DFT results

In2Ga2AlP5 in Cm, neutral P vacancy (site 5 of 5), 30-atom cell by GGA-PBEsol (remark: doubtful) → net spin magnetic moment per cell 0.375 μ_B, maximum local spin moment 0.037 μ_B
Ge2STe in Cm, (010) surface, 13.9 Å film by HSE03 (remark: doubtful: the k-points may have missed a band edge, or a crossing of bands) → calculated band gap 0.91 eV
BePdF6(11-20) in No. 148, slab thickness = 9.6 Å by DFT-LDA (remark: doubtful: the gap is so narrow that the bands may be crossed or inverted) → calculated band gap 0.13 eV
RhSn in P213, (001) surface, 10.3 Å film by GGA-PBEsol → surface energy σ 1.20 J/m^2
TlSe-type TlInS2 in I4/mcm, (100) surface, 3.9 Å film by HSE06@PBE → conduction band minimum below the vacuum level 4.08 eV
alpha-quartz SiO2 in P3221 by GGA-PBE (remark: doubtful: it includes the strain energy of another functional's geometry) → ΔHf -2.80 eV/atom [measured: formation enthalpy = -910.94 kJ/mol (alpha quartz)]
RbYCdAs2 in No. 36 by PET-MAD-S 1.6 (machine-learned potential) → ΔHf -0.87 eV/atom
ordered Mg0.5Cd0.5Te in No. 156, neutral Mg vacancy defect, 36-atom cell, μi = μi(pure element) by GGA-PBEsol → energy of formation 3.73 eV